Calculated properties

With Slack's formula on r²SCAN's elastic constants, we obtain for lithium metathiogermanate (Li$_{2}$GeS$_{3}$) (space group Cmc2$_{1}$) a lattice thermal conductivity at 300 K by Slack's formula of 1.5 W/(m K). With r²SCAN+D4, we obtain for scandium oxychloride (ScOCl) (space group Pmmn) a density of 2.87 g/cm³ and an energy above competing phases of 13 meV/atom. Calculations on TeCl (space group C2/m) with r²SCAN+D4 yield an energy of formation of -0.47 eV per atom. Calculations on CsPbSb (space group Cmc2$_{1}$) (temperature: 600, doping: 20) with a constant relaxation time in r²SCAN with spin-orbit coupling yield a Seebeck coefficient with 10²⁰ electrons per cm³ at 600 K from the bands alone of -201 μV/K and a Seebeck coefficient with 10²⁰ holes per cm³ at 600 K from the bands alone of 166 μV/K. With r2SCAN meta-GGA, we obtain for Ca$_{3}$ErGa$_{2}$ (space group P2$_{1}$/m) (remark: 4f levels left out) a computed band gap of 0.00 eV. With HSE06 hybrid DFT, we obtain for TiNbSbO6 (space group P21/c) a computed least direct gap of 3.04 eV. Calculations on rubidium telluride (Rb$_{2}$Te) (space group P6$_{3}$/mmc) with an independent-particle absorption spectrum (r²SCAN, shifted to HSE06's gap) yield a birefringence at 589 nm of 0.038, a refractive index at 589 nm of 2.21 and a computed height of the onset of absorption above the band gap of 0.45 eV. Calculations on Mg2AuAl3 (space group P63/mmc) with r2SCAN meta-GGA yield a net moment of 0.00 μB per atom. With r²SCAN+rVV10, we obtain for K2MnSbCl (space group P4/nmm) (remark: or more) a hole mass in the heaviest direction of 50 mₑ. With r2SCAN meta-GGA, we obtain for Li$_{7}$Si$_{2}$ (space group P6/mmm) a volume of 14.8 Å³ per atom. With DFT (PBEsol), we obtain for Cs$_{2}$Pd$_{3}$Bi$_{3}$ (space group P$\bar{6}$m2) a lowest plasma frequency of any direction of 1.08 eV, a highest plasma frequency of any direction of 3.90 eV, a root-mean-square Fermi velocity of 4.05 10⁵ m/s, a resistivity times mean free path of 37.0 10⁻¹⁶ Ω m², a resistivity times mean free path, along the best axis of 15.0 10⁻¹⁶ Ω m² and a resistivity times mean free path, along the worst axis of 136.1 10⁻¹⁶ Ω m². Calculations on rubidium metaarsenite (RbAsO$_{2}$) (space group Pbcm) with HSE06 hybrid DFT yield a computed least direct gap of 5.14 eV.